Calculated properties

Compound  Space group  System  Theory  Remark  Result
trigonal Ti3Si5C8  No. 156  -  r2SCAN meta-GGA  -  cell volume per atom 11.4 Å³/atom
IrSnTe4  P2/m  -  MS0  -  electronic DOS in a window of about ±0.2 eV centered on the Fermi energy 0.339 states/eV per atom
tetragonal Zn2Rh4TiGe  No. 123  -  HSE06 hybrid DFT  -  electronic DOS in a window of about ±0.2 eV centered on the Fermi energy 0.199 states/eV per atom; GH 87.26 GPa; polycrystalline Young's modulus (Hill) 230.7 GPa; elastic stiffness coefficient c11 333.9 GPa; elastic stiffness coefficient c12 138.5 GPa; elastic stiffness coefficient c13 177.6 GPa
orthorhombic GaB2N2P  No. 42  -  rev-vdW-DF2  -  cell volume per atom 11.9 Å³/atom
rhombohedral YInK2I6  No. 146  -  HSE06 hybrid DFT  -  calculated direct band gap 3.560 eV; directional harmonic mean hole mass ⟨1/mh*⟩⁻¹ 1.172 mₑ
monoclinic ordered WSe0.75Te1.25  No. 8  -  HSE06 hybrid DFT  -  calculated VBM–CBM gap 1.24 eV
monoclinic Zr3LiO6  No. 8  -  DFT-LDA  doubtful: it includes the strain energy of another functional's geometry  formation enthalpy -3.47 eV per atom
orthorhombic V5Ge  No. 65  under biaxial strain of -0.75% in the (100) plane  r2SCAN meta-GGA  -  cell volume per atom 13.3 Å³/atom
monoclinic CrCo2CuO4  No. 12  under biaxial strain of +2.4% in the (001) plane  PET-OMat-S (machine-learned potential)  -  cell volume per atom 10.8 Å³/atom
monoclinic ordered Ta0.25Nb0.75As0.25P0.75  No. 8  under an applied pressure of 10 GPa  optB88-vdW  -  electronic DOS in a window of about ±0.2 eV centered on the Fermi energy 0.137 states/eV per atom
orthorhombic Hg2CdS2Se  No. 36  -  PET-OMat-S (machine-learned potential)  -  cell volume per atom 27.9 Å³/atom
Ba3CdO4  Amm2  on the lattice of Ba3PbO4  r2SCAN meta-GGA  -  strong optical absorption onset E_onset at 10 μm⁻¹ 2.648 eV; 589 nm reflectivity 15.71 %; refractive index at 589 nm 2.282; Im(ñ) at 589 nm 0.243; refractive index at 193 nm 2.080; Im(ñ) at 193 nm 0.794